r2SCAN-D4//ωB97X-D3(BJ) gives the gas-phase dissociative ionization e⁻ + SeH(vinyl) → Se(vinyl) + H⁺ + 2 e⁻ (remark: not checked against measurements) a thermochemical threshold energy at 0 K of 16.62 eV.
PBE0-D3(BJ)//ωB97X-D3(BJ) predicts that the gas-phase ion-pair formation e⁻ + AlMe(NiPr2) → Al(NiPr2)⁺ + CH3⁻ + e⁻ (remark: not checked against measurements) has a thermochemical threshold energy at 0 K of 9.03 eV.
r2SCAN-D4//ωB97X-D3(BJ) gives the gas-phase dissociative electron attachment e⁻ + Ti(NH2)(NMe2)2 → Ti(NMe2)2 + NH2⁻ (remark: not checked against measurements) a thermochemical threshold energy at 0 K of 3.44 eV.
r2SCAN-D4//ωB97X-D3(BJ) gives the gas-phase ion-pair formation e⁻ + TaF4(SMe) → TaF3(SMe)⁺ + F⁻ + e⁻ (remark: not checked against measurements) a thermochemical threshold energy at 0 K of 9.62 eV.